{"formula": "a-B₀.₆Lu₀.₄O₁.₅–GaN interface", "xc": "r2SCAN with hybrid band edges", "remark": "a learned potential made the glass", "valence band offset (semiconductor relative to the insulator) [eV]": 1.29}
{"formula": "film of LuTi on a-HfO₂", "xc": "r2SCAN with HSE06 band edges", "remark": "a learned potential made the glass; doubtful", "Schottky barrier height for holes [eV]": 4.57}
{"formula": "AlTa on amorphous HfO2", "xc": "r2SCAN with HSE06 band edges", "remark": "a learned potential made the glass; doubtful", "Schottky barrier height for holes [eV]": 4.33}
{"formula": "IrPt on amorphous HfO2", "xc": "r2SCAN with HSE06 band edges", "remark": "a learned potential made the glass; doubtful", "Schottky barrier height for holes [eV]": 2.78}
{"formula": "a-Nb₀.₉Si₀.₁O₂.₄₅–GaN interface", "xc": "r2SCAN with hybrid band edges", "remark": "a learned potential made the glass", "valence band offset (semiconductor relative to the insulator) [eV]": 1.16}
{"formula": "Cu₃Sn(001) (Pmmn) on CsPbCl₃(100) (Pm3̄m)", "xc": "r2SCAN+rVV10 with HSE06 band edges", "remark": "this method failed a lab check: a barrier's change between two metals on one substrate", "Schottky barrier height for holes [eV]": 0.650}
{"formula": "AlCu on amorphous ZrO2", "xc": "r2SCAN with HSE06 band edges", "remark": "a learned potential made the glass; doubtful", "Schottky barrier height for holes [eV]": 4.21}